## ZrSiTe4 in Cmc21
hybrid DFT (HSE06) results
theoretical band gap: 0.7 eV

## V$_{3}$W$_{4}$Mo$_{4}$ in #12, (010)-oriented surface
DFT (r2SCAN) results
specific surface energy: 3.2 J/m2

## ordered Mg$_{0.25}$Zn$_{0.75}$Te in #121
hybrid DFT (HSE06) results
formation energy E$_{f}$ of the most favorable swap defect between two different elements: -0.02 eV

## CaGdO$_{2}$ in #166
DFT (r2SCAN) results
maximum magnetic moment on an individual atom: 6.95 Bohr magnetons
saturation magnetic polarisation J$_{s}$: 0.00 T
Fermi-level spin polarization magnitude: 0.00 %
energy gain of the FM state over the most stable alternative spin configuration: -25 meV per magnetic atom